DFT results

F₉MnTi₂ in P3̄m1, Zr atom occupying a Ti lattice site (Zr_Ti), 16.7% Zr | r²SCANh | calculated widest gap near the Fermi level 1.471 eV | calculated gap between filled and empty levels 0.372 eV | net spin moment of the cell 18 μB | largest spin moment on one atom 4.393 μB
AsNi₅Zn₂ in I4/mmm, (100)-oriented surface, 7.2 Å film | DFT (PBEsol) | calculated band gap 0.0 eV
Mo4SSe3Te4 in P1, neutral Mo vacancy (next to 2 S, 2 Se and 2 Te), 24-atom cell, from the pure elements | SCAN+rVV10 (remark: doubtful: it includes the strain energy of another functional's geometry) | defect formation energy 4.2 eV
Cu₃Ni in P4/mmm, neutral O at an interstitial site (Oᵢ), 32-atom cell | DFT-LDA | density of states within about 0.4 eV of the Fermi level 0.720 states/eV per atom
Sc4NiPt3Se14 in R-3m | PET-OMat-S (machine-learned potential) | energy of formation -0.8 eV/atom
Hg₃S₄Te₂Zn₃ in Cm | HSE06 hybrid DFT | calculated band gap 0.9 eV
Au₇GaSb₂Sn₂ in I4/mmm, neutral Sn-on-Au antisite defect (Sn_Au) (6-fold site), 24-atom cell | DFT (PBEsol) | density of states within about 0.4 eV of the Fermi level 0.437 states/eV per atom
NiRu₆Ta₅ in Immm | BEEF-vdW | density of states within about 0.4 eV of the Fermi level 0.693 states/eV per atom